First-principles data

compound  system  theory  remark  E_des(product) [eV]
amorphous SiO2 surface with 4.1 OH nm⁻²  etch step (*O)2SiF2 + HF(g) + NH3(g) → (*O)SiF3 + *OH + NH3(g) (HF breaking the Si-O back bond, with NH3 as the proton's relay; once the site has reacted with 1 HF), at a site where one Si atom starts bonded to F at 1.57, F at 1.57, O at 1.61, O at 1.61 Å, 1.45 nm² cell  r2SCAN+rVV10  not checked against measurements; a better way to the gas may need less; one patch of a glass that a learned potential made; one site of one small amorphous model; the surface is metastable, as it has a lower form  0.77